DFT results

NbRhAl2 (P4/mmm) by SCAN (remark: doubtful: it includes the strain energy of another functional's geometry) → heat of formation -0.85 eV/atom
MgAu2F8 (C2/m), -4.5% biaxial strain in the (001) plane by PBE0 → calculated energy gap 4.67 eV
Ca4PCl5 (C2/m), lattice fixed to that of Ca4PBr5 by PBEsol → average nearest-neighbor distance ⟨dNN⟩ 2.791 angstrom, d_avg (Cl site to first-shell neighbours) 2.867 angstrom
NbCuRhAl (P4mm) by PBEsol → heat of formation -0.45 eV/atom